Computed values

With hybrid DFT (HSE06), we obtain for Co₂MnFe in P4/mmm, #123 (remark: doubtful) an energy of mixing ΔE_mix (reference states: CoFe and CoMn, both in space group Pm3̄m) of -18.63 meV per atom.